Computed values

| formula | space group | theory | shear modulus [GPa] | Young's modulus [GPa] |
|---|---|---|---|---|
| Cs₂AgAs | Cmcm | r²SCAN | 7 | 18 |